DFT results

## Fe4Pd (space group I4/mmm)
DFT-r2SCAN results
remark: the magnetic order is undecided
largest atomic moment: 3.15 μB
magnetisation: 0.00 T
size of the spin polarisation at Fermi level: 0.00 %
lead of parallel spins over the best other order: -2 meV per magnetic atom